DFT results

Calculations on the (0001) surface of Ba₂As (space group P3̄m1) with GGA-PBE yield a work function φ of 2.60 eV. With r²SCAN, we obtain for the (001) surface of NiPtGe (space group P4/nmm) (no spin) a work function φ of 4.65 eV. Calculations on the (001) surface of GaPt₃Pd₂ (space group C2/m) with r²SCAN yield a work function φ of 5.60 eV. With GGA-PBE, we obtain for the (110) surface of LiPt (space group Pm-3m) a work function φ of 4.18 eV. With r²SCAN, we obtain for the (130) surface of Nb₄N₅ (space group I4/m) a work function φ of 3.33 eV. With r2SCAN+rVV10, we obtain for the (0001) surface of anti-CdI2-type tantalum hemicarbide a work function φ of 5.04 eV. With r²SCAN, we obtain for the (001) surface of SnPbNi₄ (space group I4/mmm) a work function φ of 4.48 eV. With r²SCAN, we obtain for the (111) surface of Al₁₂Re (space group Im3̄) a work function φ of 4.34 eV. With GGA-PBE, we obtain for the (101̄2) surface of delta-SnAu (space group P6₃/mmc) a work function φ of 4.52 eV. Calculations on the (0001) surface of Rh₃AcLi₂ (space group P6/mmm) with r²SCAN yield a work function φ of 2.11 eV. With GGA-PBE, we obtain for the (0001) surface of CsY2Te3 (space group P-6m2) a work function φ of 1.54 eV. Calculations on the (112) surface of Pa3Al (space group I4/mmm) with r2SCAN+rVV10 yield a work function φ of 3.69 eV. Calculations on the (210) surface of BiO2 (space group Fm-3m) with GGA-PBE yield a work function φ of 5.63 eV. Calculations on the (105) surface of PdYGe₂ (space group Immm) with r²SCAN yield a work function φ of 4.05 eV. Calculations on the (011) surface of TiPS (space group Immm) with GGA-PBE yield a work function φ of 5.36 eV. With GGA-PBE, we obtain for the (001) surface of RhNb (space group Pmma) a work function φ of 4.51 eV. Calculations on the (001) surface of AuCa (space group P2₁/m) with GGA-PBE yield a work function φ of 2.83 eV. With r²SCAN, we obtain for the (100) surface of Al₄Pt₄Cs (space group I4/m) a work function φ of 3.08 eV. Calculations on the (0001) surface of Zr₄RbN₅ (space group R3̄m) with r2SCAN+rVV10 yield a work function φ of 2.51 eV. With r2SCAN+rVV10, we obtain for the (110) surface of orthorhombic ruthenium diboride a work function φ of 5.39 eV. With r²SCAN, we obtain for the (010) surface of Sn₂Au₄Cs (space group Fmm2) a work function φ of 1.16 eV. With r2SCAN+rVV10, we obtain for the (111) surface of CaPb3 (space group Pm-3m) a work function φ of 3.60 eV. With r²SCAN, we obtain for the (110) surface of Rh₂CaB₂ (space group Fddd) a work function φ of 4.45 eV. With GGA-PBE, we obtain for the (100) surface of RuAc₂ (space group I4/mcm) a work function φ of 2.37 eV. With r²SCAN, we obtain for the (110) surface of Zr₂Hf (space group C2/m) a work function φ of 3.53 eV. Calculations on the (213̄1) surface of Pt₂NdH₂ (space group P6/mmm) with r²SCAN yield a work function φ of 3.92 eV. Calculations on the (001) surface of LiNiP (space group P4/nmm) (no spin) with r2SCAN+rVV10 yield a work function φ of 2.97 eV. Calculations on the (011) surface of Cu₄Nd₃Ge₄ (space group Immm) with r²SCAN yield a work function φ of 3.47 eV. With r2SCAN+rVV10, we obtain for the (100) surface of IrBiTe (space group P2₁/c) a work function φ of 4.75 eV. Calculations on the (001) surface of Ru₂BaSi₂ (space group I4/mmm) with GGA-PBE yield a work function φ of 1.43 eV. With r2SCAN+rVV10, we obtain for the (20-1) surface of SrMo2N3 (space group C2/m) a work function φ of 2.07 eV. Calculations on the (211) surface of CsCl-type PdCa with GGA-PBE yield a work function φ of 2.96 eV.